Crystal & Space group & System & Theory & Remark & ΔE$_{f}$ [eV per atom] \\
\hline
Ge$_{6}$Si$_{5}$C$_{3}$ & Cm, #8 & - & DFT (PBEsol) & - & 0.3 \\
TiPt$_{2}$S$_{2}$Se$_{4}$ & P3m1, #156 & - & vdW-DF & doubtful: it includes the strain energy of another functional's geometry & -0.6 \\
Pb$_{4}$SSe$_{2}$Te & F222, #22 & - & r2SCAN meta-GGA & - & -0.6 \\
PtCu$_{5}$In$_{4}$ & P3m1, #156 & - & r2SCAN meta-GGA & doubtful: it includes the strain energy of another functional's geometry & 0.2 \\
Ni4Ga3Ge & R3 & - & r2SCAN meta-GGA & - & -0.4 \\
Cu6In2BiSb & P-6m2 & - & DFT-LDA & - & 0.2 \\
Ca$_{2}$BiSbO$_{6}$ & R-3, #148 & - & DFT (PBEsol) & - & -2.2 \\
Cu$_{4}$Ge$_{2}$Se$_{3}$S$_{3}$ & Pmm2, #25 & ordered Pmm2 structure with 50% unlike-atom pairs & HSE06 hybrid DFT & doubtful: it includes the strain energy of another functional's geometry & -0.3 \\